Calculated properties

hybrid DFT (HSE06) run on Yb4Bi3 [I-43d], neutral Yb vacancy, 28-atom cell finished: density of states within about 0.4 eV of the Fermi level = 0.696 states/eV per atom